Simulation summary

Within transition-state theory on HSE06-D3(BJ)//r²SCAN+rVV10, the reaction Ru(C5H5)* + H2 → RuH* + CpH on amorphous SiO2 with 4.1 OH per nm², carrying the product of O-H* + RuCp2 → O-Ru(C5H5)* + CpH (1.45 nm² cell, gas at 10 Pa) (remark: not checked against measurements; a lower path may exist; a structure isn't fully relaxed; one patch of a glass that a learned potential made; the precursor's own reaction is doubtful; the slab has a lower form) is found to have a Arrhenius activation energy of the reaction from the adsorbed state (250 °C) of 1.45 eV, a log10 of the rate constant of the reaction from the adsorbed state in s⁻¹ (250 °C) of -1.6, a log10 of the reverse rate constant in s⁻¹ (250 °C) of 5.0 and a log10 of the forward rate per site in s⁻¹, ignoring the reverse reaction (250 °C) of -8.9.